First-principles data

When trigonal Hg₂BeSeTe₂ (P3m1) is calculated with DFT (PBEsol), the V/N is 28.6 Å³/atom.
When hexagonal Au₅Zn (P6̄2m) is calculated with AM05, the V/N is 16.7 Å³/atom.
We ran DFT (PBEsol) on monoclinic Ba₃Au₄In₂ (C2/m) and found that its V/N is 28.2 Å³/atom.
When tetragonal ScFe₂Ga₄ (I4/mmm) (under 8 GPa pressure) is calculated with PET-OMat-S (machine-learned potential), the V/N is 13.8 Å³/atom.